Computed values

Pd(BF4)F (P4/n) | r²SCAN | Pd root mean square displacement (1D RMSD) at 0 K 0.038 angstrom | B root mean square displacement (1D RMSD) at 0 K 0.058 angstrom | F root mean square displacement (1D RMSD) at 0 K 0.070 angstrom
ordered Sr0.75Ca0.25S (P4/mmm, no. 123) | r²SCAN+rVV10 | Sr root mean square displacement (1D RMSD) at 0 K 0.041 angstrom | Ca root mean square displacement (1D RMSD) at 0 K 0.054 angstrom | S root mean square displacement (1D RMSD) at 0 K 0.053 angstrom